First-principles data

Crystal	System	Functional	Remark	Charge transition level above the a-InGaZnO$_{4}$ VBM for -2 → -1, at the fixed geometry of the initial charge state [eV]	Reorganization energy in the final charge state, q = -2 → -1 [eV]	1D configuration coordinate offset ΔQ, charge states -1/-2 [amu^½ Å]
O_i point defect near the interface of a-HfO$_{2}$ on a-InGaZnO$_{4}$	0.8 Å into amorphous HfO$_{2}$ from interface 2, bonded to 1 Hf + 1 In + 1 O at charge 0 and to 3 Hf + 1 In at charge -2	DFT-HSE06	one site in one model; a metastable level; not converged with the cell's size; this method missed its lab check; includes rebonding	0.59	1.43	8.5